Simulation summary

S2Sc6Zn (P-62c, no. 190) by DFT (PBEsol) → average volume per atom 18.4 Å³ per atom